DFT results

When a (101)-oriented monoclinic Sc$_{5}$GeTe$_{4}$ surface (#12) is calculated with r2SCAN, the vacuum work function is 3.3 eV.
When Y11TaF36 (C2) is calculated with r2SCAN (remark: the magnetic order is undecided), the largest site-resolved magnetic moment is 0.95 Bohr magnetons, the saturation magnetic polarisation J$_{s}$ is 0.04 T and the magnetic energy difference ΔE = E$_{other}$ − E$_{FM}$ (lowest-energy other order) is 0.0 meV per magnetic atom.
We ran G₀W₀@r²SCAN, with the vacuum from r²SCAN on a (10-11)-oriented trigonal ZrGe$_{2}$O$_{6}$ surface (#162) and found that its electron affinity χ of the lowest-energy surface from G_0W_0 is 3.38 eV and its ionisation potential of the most stable crystal face from one-shot GW is 9.27 eV.
We ran r²SCAN+D4 on a (001)-oriented monoclinic PtCr$_{2}$O$_{8}$ surface (#12) (ISPIN = 1) and found that its valence band maximum below the vacuum level is 8.1 eV.
When a neutral nickel vacancy in cubic Ni$_{4}$Ga$_{3}$Si (#229) is calculated with r2SCAN, the change in total supercell magnetisation on introducing a vacancy is 0.00 Bohr magnetons.
We ran HSE06 on tetragonal LiIn$_{5}$S$_{8}$ (#111) and found that its computed E$_{g}$^dir is 2.42 eV and its computed band gap in the presence of spin-orbit coupling is 2.36 eV.
We ran r2SCAN on tetragonal LaRhGeO (#129) and found that its calculated density is 7.41 g/cm^3, its E$_{compound}$ − E$_{competing}$ phases is -47 meV atom⁻¹, its E$_{coh}$ is 6.10 eV per atom and its DOS at E$_{F}$ is 0.26 per eV per atom.
When hexagonal Ru$_{5}$Ir (#189) is calculated with r2SCAN, the computed VBM–CBM gap is 0.0 eV.